| Crystal | Symmetry | Case | measured | Theory | Remark | Result |
|---|---|---|---|---|---|---|
| AlIr2HfSr | #119 | - | - | r2SCAN | - | density of states within about 0.2 eV of the Fermi energy 0.483 states/eV per atom |
| Zr3HfCN3 | #99 | (110) slab, thickness t = 9.1 Å | - | PET-OMat-S (machine-learned potential) | - | γ_surf 1.20 J m-2 |
| beta-magnesium orthosilicate | - | C incorporated on the Si sublattice (C_Si), 1 in every 8 substituted | - | LDA | doubtful: it includes the strain energy of another functional's geometry | substitution energy E_sub 6.31 eV |
| beta′-Mg9Si5 | - | - | - | rVV10 | doubtful: it includes the strain energy of another functional's geometry | formation energy -0.07 eV/atom |
| Ba3SrFe2O9 | P-3m1 | neutral Fe vacancy, 45-atom cell | - | HSE06 | not the ground state | calculated widest DOS gap near the Fermi level EF 0.710 eV; calculated HOMO-LUMO gap 0.353 eV; net magnetic moment of the simulation cell (spin only) 20 μB; maximum atom-resolved spin moment 2.788 μB |
| MoWNb2Se8 | #156 | - | - | optB88-vdW | - | density of states within about 0.4 eV of the Fermi energy 0.405 states/eV per atom |
| Zn2Cd8SeS7Te2 | #5 | - | - | PBEsol | - | hole effective mass (harmonic mean over directions) 0.561 mₑ; enthalpy of mixing ΔH_mix from the Imm2 end members Cd4ZnS4Te and Cd4ZnSe4Te 1.060 meV atom⁻¹ |
| Nb2Cu3O8 | #2 | W incorporated on the Nb sublattice (W_Nb), 1 in every 4 substituted | - | SOGGA11 | not the ground state; doubtful: the cells may be in different spin or electronic states, so their differences needn't come from the stated change | net magnetic moment of the simulation cell (spin only) 3.055 μB; maximum atom-resolved spin moment 0.535 μB |
| Ge4SeTe3 | #13 | - | - | PBEsol | - | atomic volume 24.7 Å³ per atom |
| NiIrRa2O6 | #225 | Cu incorporated on the Ni sublattice (Cu_Ni), 1 in every 4 substituted | - | r2SCAN+rVV10 | doubtful: the cell's symmetry or starting geometry may have kept it from a lower structure | substitution energy E_sub 1.26 eV |
| Rh3La2Ge | #194 | Sb incorporated on the Ge sublattice (Sb_Ge), 1 in every 6 substituted | - | optB86b-vdW | - | density of states within about 0.4 eV of the Fermi energy 0.679 states/eV per atom |
| Mn2CrC | #63 | - | - | PBEsol | - | unit-cell parameter a 2.658 angstrom; b lattice parameter 8.197 angstrom; lattice parameter c 6.593 angstrom; density ρ 8.042 g/cm³; mean nearest-neighbour (NN) spacing 1.988 angstrom; closest atom–atom distance 1.976 angstrom |
| Ga4In4As3Sb5 | #25 | Se incorporated on the As sublattice (Se_As) (site 3 of 3), 1 in every 6 substituted | - | HSE06 | doubtful | substitution energy E_sub 0.16 eV |
| AlAu | #129 | (001) slab, thickness t = 15.8 Å | bulk AlAu (monoclinic B31, P21/m): band gap = 0 eV (metallic, no gap) | PBEsol | - | calculated band gap 0.00 eV |
| Au3Nb13 | #38 | neutral Au vacancy (V_Au) (next to 3 Au and 11 Nb), supercell of 32 atoms | - | r2SCAN | - | density of states within about 0.4 eV of the Fermi energy 0.876 states/eV per atom |
| HfSSe | C2/c | sheet, 2 layers | - | HSE06+D3 | - | calculated direct gap Eg,dir 1.569 eV; hole effective mass (harmonic mean over directions) 0.233 mₑ |
| zinc-blende MgSe | F-43m | Hf substituting for Mg, 1 in 27 | - | r2SCAN | - | unit-cell parameter a 5.961 angstrom; ⟨d⟩ from the doped site to its 4 NNs 2.638 angstrom; per-atom volume change ΔV/V0 0.720 % |
| BaCo3NiO8 | R-3m | - | - | EV93 | - | calculated widest DOS gap near the Fermi level EF 0.231 eV |
| RbCaVCl6 | P312 | neutral Cl interstitial, 27-atom cell | - | PBEsol | - | net magnetic moment of the simulation cell (spin only) 5 μB; maximum atom-resolved spin moment 1.425 μB |
| Ag2ZnGeTe4 | I-4 | - | - | r2SCAN+rVV10 | - | calculated widest DOS gap near the Fermi level EF 0.493 eV; calculated HOMO-LUMO gap 0.429 eV |
| MoW5N6 | #156 | neutral N vacancy (V_N) (site 2 of 6), 48-atom cell, μi = μi(pure element) | - | r2SCAN+SOC | doubtful: it includes the strain energy of another functional's geometry | defect formation energy 1.61 eV |
| B11 TiAu | P4/nmm | Pd substituting for Ti, 1 in 16 | - | HSE06 | doubtful: it includes the strain energy of another functional's geometry | substitution energy E_sub 0.88 eV |
| SnIn3Zn4Ba2 | #115 | Li incorporated on the Zn sublattice (Li_Zn) (site 2 of 3), 1 in every 16 substituted | - | PBEsol | - | substitution energy E_sub -0.13 eV |
| Cd2MgSe3 | #1 | N incorporated on the Se sublattice (N_Se) (site 1 of 6), 1 in every 12 substituted | - | r2SCAN | - | unit-cell parameter a 4.178 angstrom; b lattice parameter 7.312 angstrom; lattice parameter c 11.20 angstrom; ⟨d⟩ from the doped site to its 4 NNs 2.108 angstrom; per-atom volume change ΔV/V0 -5.438 % |